Simulation summary

formula, space group, case, experiment, theory, ΔH_f [eV per atom]
B2 Ba1 O8 Sn4, P-1, -, -, DFT (r2SCAN), -2.1
Li6AgAlSn, P3m1, no spin, -, DFT (r2SCAN), -0.3
I3 Na1 Y1, P6₃22, -, -, r2SCAN+rVV10, -1.4
LuYSc2O6, Pmn21, -, -, DFT (r2SCAN), -3.8
O6 Pd1 Sr2 Ti1, R-3, -, -, DFT (r2SCAN), -2.5
F6 La1 Pb1 Tl1, P3, -, -, DFT-PBEsol, -3.0
CdZn3N2Cl2, Pc, -, -, DFT (r2SCAN), -0.6
F4 Ga1 Hg1, P2₁/c, -, -, DFT (r2SCAN), -2.4
lithium iodate, Pna2₁, -, "LiIO3 (P63): formation enthalpy = -120.31 kcal/mol, or -1.0434 eV/atom (298 K)", DFT (r2SCAN), -1.0
F2 O3 Si2, P2₁3, -, -, r2SCAN+rVV10, -3.2
CsCl-type YAl, -, -, -, DFT (r2SCAN), -0.4
Sc5Pt2, Ibam, -, -, DFT (r2SCAN), -0.9
Hg1 N2 Se2 Th2, P-4m2, -, -, hybrid DFT (HSE06), -1.6
O6 Pb3 Ti1, Cm, -, -, DFT (r2SCAN), -1.8
Ge4 In1 Sn3, P-43m, -, -, DFT (r2SCAN), 0.1
Rh1 Ti1 Zn1, P4/mmm, -, -, DFT-PBE, -0.6
Al2 Cs1 F5 O1, I4₁md, -, -, hybrid DFT (HSE06), -3.4
Cs2AgGaF6, P63mc, -, -, r2SCAN+rVV10, -2.7
Cl1 Na1 O1 Pb1, P4/nmm, -, -, r2SCAN+rVV10, -1.6
Ga3 In1 Se6, P3₁, -, -, DFT (r2SCAN), -0.7
Br2 Hf1 N1 Ti1, P3m1, -, -, DFT (r2SCAN), -1.5
F3 Li5 O2, R3m, -, -, DFT (r2SCAN), -2.5
Li6AsN, R-3m, -, -, DFT-PBEsol, -0.3
Ba2Ag2O, Ibam, -, -, hybrid DFT (HSE06), -1.1